Calculated properties

Compound & Space group & Case & Method & Remark & Result \\
\hline
Cd4BeSeTe4 & R3m & - & HSE06 & - & calculated smallest direct gap 1.393 eV \\
RbCu3TeSe & P3m1 & - & rSCAN & - & hole mass (harmonic mean over directions) 0.525 m_e \\
Ta3NbAs4 & C2 & - & PET-OMat-S (machine-learned potential) & - & bulk modulus 172 GPa \\
Rb2KTlI4 & P2/m & - & LDA & - & energy of formation -1.5 eV/atom \\
trigonal Sc$_3$Al$_2$GaN$_6$ & P3m1 & - & r2SCAN+D3(BJ) & - & static permittivity 11 \\
LuGaTe3 & Cmc21 & - & DD-RSH-CAM & - & calculated band gap 1.3 eV \\
LiRhPdZn & F-43m & - & HSE06 & - & volume 13 Å³/atom \\
orthorhombic K$_2$ZnO$_2$ & Ibam & - & evGW0@r2SCAN & - & calculated smallest direct gap 4.402 eV \\
trigonal RhPtNiAl$_3$ & P3m1 & - & BEEF-vdW & - & density of states within about 0.2 eV of the Fermi level 0.524 states/eV per atom \\
cubic ScIrCo$_4$ & F$\bar{4}$3m & - & r2SCAN+rVV10 & - & density of states within about 0.2 eV of the Fermi level 0.781 states/eV per atom; spin polarisation near the Fermi level -61.85 %; largest spin moment on one atom 1.897 μB \\
rhombohedral CrSe$_2$ & R$\bar{3}$m & - & rVV10 & - & volume 21 Å³/atom \\
Rb2CdZnSb2 & P-6m2 & - & HSE06 & - & calculated band gap 0.5 eV \\
orthorhombic CaZr$_2$Ir$_2$ & Fmmm & - & r2SCAN & - & volume 22 Å³/atom \\
MgRuPdIn & F-43m & -0.8% biaxial strain in the (111) plane & PET-OMAD-S (machine-learned potential) & - & energy relative to the unstrained cell 1.893 meV/atom; mean in-plane stress, positive in tension -2.397 GPa \\
BaAlAu2Ga & I-4m2 & on the lattice of BaMgAu2Ga & r2SCAN & - & density of states within about 0.2 eV of the Fermi level 0.481 states/eV per atom; Drude plasma energy (mean over directions) 5.157 eV; Drude plasma energy (in the basal plane) 5.836 eV; Drude plasma energy (along c) 3.417 eV; resistivity times mean free path, ρλ (mean over directions) 14.10 10⁻¹⁶ Ω m²; resistivity times mean free path, ρλ (in the basal plane) 10.98 10⁻¹⁶ Ω m² \\
tetragonal CsRbMg$_2$Bi$_2$ & P4mm & - & MACE-MPA-0 (machine-learned potential) & - & elastic constant C44 7.49 GPa; Poisson's ratio (Hill average) 0.244; longitudinal speed of sound in a polycrystal 2.517 km/s; transverse speed of sound in a polycrystal 1.465 km/s; elastic Debye temperature 143.3 K \\
orthorhombic Al$_3$InPAsSb$_2$ & Amm2 & - & r2SCAN & - & volume 27 Å³/atom \\
rhombohedral Lu$_2$RuNi$_3$ & R$\bar{3}$m & - & PBEsol & - & bulk modulus 159 GPa \\
tetragonal YZrPb & P4/nmm & - & r2SCAN & - & lowest optical phonon at the zone centre (negative if imaginary) 62.78 cm⁻¹ \\
rhombohedral LiCrSe$_2$ & R3m & - & HSE12s & - & mean electron mass 0.57 m_e \\
tetragonal Rb$_2$CrBr$_4$ & I4/mmm & - & PBEsol & without LO-TO splitting & top optical phonon 221 cm-1 \\
trigonal In$_3$Al$_3$As$_2$Sb$_4$ & P3m1 & in the In$_3$Al$_3$P$_2$Sb$_4$ lattice & r2SCAN & without LO-TO splitting & top optical phonon 362 cm-1 \\
cubic ScHgZnAl & F$\bar{4}$3m & in the ScAgZnAl lattice & r2SCAN & - & mean distance to the nearest neighbour 2.800 Å; mean distance from the Hg site to its 8 nearest neighbours 2.800 Å \\
PbWO3 & Pm-3m & - & PET-MAD-S 1.6 (machine-learned potential) & - & longitudinal speed of sound in a polycrystal 4.985 km/s; transverse speed of sound in a polycrystal 2.260 km/s; elastic Debye temperature 324.2 K \\